Simulation summary

Compound	System	Functional	Remark	Result
bare Ru(0001) surface	full inhibitor layer of benzaldehyde (bound by benzaldehyde → C7H5O* + ½ H2), 1.57 nm² periodic slab, molecular surface concentration 2.5 nm⁻²	r2SCAN+rVV10	-	diameter of the widest opening once the most weakly held molecule is removed 3.3 Å; fraction of the surface covered by the molecules' van der Waals spheres 0.90; diameter of the widest opening 1.6 Å; mean height of the molecules' top atoms above the surface 3.6 Å
bare W(110) surface	full inhibitor layer of pyrrole (bound by pyrrole → C4H4N* + ½ H2), 1.48 nm² periodic slab, molecular surface concentration 4.7 nm⁻²	r2SCAN+rVV10	the full layer is unfavourable at 200 °C and 100 Pa	diameter of the widest opening once the most weakly held molecule is removed 3.0 Å; fraction of the surface covered by the molecules' van der Waals spheres 0.97; diameter of the widest opening 0.9 Å; mean height of the molecules' top atoms above the surface 4.0 Å
hydroxylated monoclinic ZrO2(-111), with 4.5 bridging OH per nm²	full inhibitor layer of pyridine (bound by pyridine → pyridine*), 1.33 nm² cell, 3.8 molecules per nm²	r2SCAN+rVV10	this layer may not form	diameter of the widest opening once the most weakly held molecule is removed 3.4 Å; fraction of the surface covered by the molecules' van der Waals spheres 0.78; diameter of the widest opening 2.4 Å; mean height of the molecules' top atoms above the surface 4.9 Å
clean TiN(100)	full inhibitor layer of trimethylamine (bound by NMe3 → C3H8N* + ½ H2), 1.78 nm² periodic slab, molecular surface concentration 2.8 nm⁻²	r2SCAN+rVV10	its electronic state is in doubt; this layer may not form	diameter of the widest opening once the most weakly held molecule is removed 5.2 Å; fraction of the surface covered by the molecules' van der Waals spheres 0.78; diameter of the widest opening 2.3 Å; mean height of the molecules' top atoms above the surface 4.0 Å
bare Cu(111) surface	full inhibitor layer of 1,2,4-triazole (bound by triazole → C2H2N3* + ½ H2), 1.48 nm² periodic slab, molecular surface concentration 5.4 nm⁻²	r2SCAN+rVV10	-	diameter of the widest opening once the most weakly held molecule is removed 1.5 Å; fraction of the surface covered by the molecules' van der Waals spheres 0.95; diameter of the widest opening 0.9 Å; mean height of the molecules' top atoms above the surface 3.9 Å
bare Mo(110) surface	full inhibitor layer of trimethoxy(propyl)silane (bound by Si(nPr)(OMe)3 → SiC5H13O2* + CH2O* + ½ H2), 1.54 nm² periodic slab, molecular surface concentration 2.0 nm⁻²	r2SCAN+rVV10	the first product reacted further	diameter of the widest opening once the most weakly held molecule is removed 4.0 Å; fraction of the surface covered by the molecules' van der Waals spheres 0.97; diameter of the widest opening 0.8 Å; mean height of the molecules' top atoms above the surface 6.0 Å
Si(100)-(2×1), with one H on each dimer atom	full inhibitor layer of 3-hexyne (bound by hexyne + H* → C6H11*), 1.18 nm² cell, 3.4 molecules per nm²	r2SCAN+rVV10	this layer may not form	diameter of the widest opening once the most weakly held molecule is removed 3.5 Å; fraction of the surface covered by the molecules' van der Waals spheres 0.96; diameter of the widest opening 1.1 Å; mean height of the molecules' top atoms above the surface 5.9 Å
amorphous Si3N4 with 4.3 F and 4.3 NH per nm²	full inhibitor layer of aniline (bound by aniline → C6H6N* + H*, opening a bond of the surface), 1.16 nm² cell, 3.4 molecules per nm²	r2SCAN+rVV10	one patch of a glass that a learned potential made; the slab has a lower form; this layer may not form	diameter of the widest opening once the most weakly held molecule is removed 3.8 Å
clean TiC(100)	full inhibitor layer of butanethiol (bound by BuSH → C4H9S* + H*), 1.21 nm² periodic slab, molecular surface concentration 2.5 nm⁻²	r2SCAN+rVV10	-	diameter of the widest opening once the most weakly held molecule is removed 4.6 Å; fraction of the surface covered by the molecules' van der Waals spheres 0.79; diameter of the widest opening 2.4 Å; mean height of the molecules' top atoms above the surface 5.2 Å
a-SiO2 (4.1 OH/nm²)	full inhibitor layer of butylamine (bound by BuNH2 + OH* → C4H10N* + H2O), 1.45 nm² periodic slab, molecular surface concentration 3.4 nm⁻²	r2SCAN+rVV10	one patch of a glass that a learned potential made; the full layer is unfavourable at 200 °C and 100 Pa; the slab has a lower form; this layer may not form	diameter of the widest opening once the most weakly held molecule is removed 2.5 Å; fraction of the surface covered by the molecules' van der Waals spheres 0.85; diameter of the widest opening 2.6 Å; mean height of the molecules' top atoms above the surface 3.7 Å
model Ru native oxide: disordered RuO2 overlayer on Ru(0001), 3.8 OH per nm²	full inhibitor layer of bis(dimethylamino)dimethylsilane (bound by SiMe2(NMe2)2 + H* → SiC4H12N* + C2H7N), 1.57 nm² periodic slab, molecular surface concentration 1.9 nm⁻²	r2SCAN+rVV10	its electronic state is in doubt; one patch of a glass that a learned potential made	diameter of the widest opening once the most weakly held molecule is removed 7.0 Å; fraction of the surface covered by the molecules' van der Waals spheres 0.80; diameter of the widest opening 2.9 Å; mean height of the molecules' top atoms above the surface 3.3 Å
bare C54-TiSi2(001)	full inhibitor layer of aniline (bound by aniline → C6H6N* + H*), 1.57 nm² cell, 4.5 molecules per nm²	r2SCAN+rVV10	the full layer is bonded otherwise than a lone molecule; the slab has a lower form	diameter of the widest opening once the most weakly held molecule is removed 1.4 Å; fraction of the surface covered by the molecules' van der Waals spheres 0.98; diameter of the widest opening 0.5 Å; mean height of the molecules' top atoms above the surface 6.7 Å